DFT results

NiMnTiO4 (P4_322)
functional: HSE06
highest Γ-point phonon frequency without LO–TO splitting (HSE06): 715 cm-1
IR intensity of the strongest mode (HSE06): 887 km/mol per formula unit
HSE06 total integrated infrared absorption intensity per unit volume: 85.18 km/mol per Å³
fraction of the total IR intensity in the strongest line (HSE06): 14 %

AgScTe2 (P-42_1m)
functional: HSE06
highest Γ-point phonon frequency without LO–TO splitting (HSE06): 204 cm-1
absolute Raman efficiency of the dominant line above 50 cm⁻¹ at the HSE06 level: 5060.4 10⁻⁹ per cm and steradian
total Raman scattering efficiency above 50 cm⁻¹ (HSE06, LO modes excluded): 7573.0 10⁻⁹ per cm and steradian
area of the most intense Raman band as a percentage of the total spectral area (HSE06): 67 %
HSE06 Raman shift of the most intense line: 172 cm-1